First-principles data

With r²SCAN+U, we obtain for CaMn8Fe15O32 in P-1 a net magnetic moment μ of 0.79 μB/atom.
Calculations on Co2In2ZrTeO10 in P21/c with r²SCAN+U+rVV10 (remark: the magnetic order is undecided) yield a net magnetic moment μ of 0.00 μB/atom.